Within transition-state theory on rev-vdW-DF2//r2SCAN+rVV10 (no better than guessing on published processes), the initial uptake of MoCl5 after the inhibitor benzotriazole (100 Pa; a layer with a one-molecule gap in each cell wherever it stays) on bare TiN(100) versus amorphous SiO2 with 4.1 OH per nm² (precursor at 10 Pa) (remark: this method missed its lab check on sticking probabilities; first steps on ideal surfaces, not a film's selectivity; one patch of a glass that a learned potential made; the limits are for a further step that takes 1 s or no time; the slab has a lower form; this approach missed its lab check on selectivity; uptake on SiO2 may be too low; uptake on TiN(100) is rough) is found to have a lower limit of log10 of the uptake rate on TiN(100) over that on SiO2 at 400 °C of -9.8 and an upper limit of the common logarithm of the ratio of the uptake rate on the (100) surface of TiN to that on SiO2 at 400 °C of -7.8.